Calculated properties

Crystal; Symmetry; Method; Remark; ΔE relative to I41/a [meV atom⁻¹]
monoclinic NbYO4; -; HSE06; doubtful: it includes the strain energy of another functional's geometry; -4.64
barium tungsten oxide (BaWO4); I41/amd, no. 141; LAK; doubtful: it includes the strain energy of another functional's geometry; 53.48